First-principles data

r2SCAN run on amorphous InGaZnO4 generated with a cooling rate of 3 K/ps, O atom (bonded to 1 In and 2 Ga; 3.60 Å from the defect) at an O vacancy (charge 0; the missing O was bonded to 2 Ga and 1 Zn; nearest metals Ga at 1.4 Å, Zn at 1.4 Å, Ga at 2.1 Å, Zn at 3.5 Å and Zn at 3.6 Å) (remark: not checked against measurements; a learned potential made the glass; with the core hole its sign may differ) finished: O 1s binding energy shift without final-state effects, relative to the O average in the defect-free film = -0.06 eV, initial-state ΔBE(O 1s) vs. the same atom without the defect = -0.17 eV